DFT results

surface dissociation step CH3OH* + * → CH2OH* + H* on Al/Co-terminated CoAl(110)
functional: harmonic transition-state theory on rev-vdW-DF2
remark: this method missed its lab check on barriers
log10(k1/s⁻¹), forward step, T = 200 °C: 6.4
log10(k1/s⁻¹), forward step, T = 300 °C: 7.3
log10(k1/s⁻¹), forward step, T = 400 °C: 8.0
base-10 logarithm of the per-site reverse rate constant in s⁻¹ at 300 °C and unit coverages: 3.3
log10 of the reaction probability per gas-surface collision at 300 °C: -3.5

the reaction cyclo[C(CCH)CCHCHCH]* → cyclo[C(C)CCHCHCH]* + CH* on Al/Ni-terminated NiAl(110)
functional: harmonic transition-state theory on optB88-vdW//rev-vdW-DF2
remark: the same calculation in rev-vdW-DF2 missed its lab check on barriers
log10(k1/s⁻¹), forward step, T = 200 °C: -2.5
log10(k1/s⁻¹), forward step, T = 300 °C: 0.2
log10(k1/s⁻¹), forward step, T = 400 °C: 2.1
base-10 logarithm of the per-site reverse rate constant in s⁻¹ at 300 °C and unit coverages: 5.8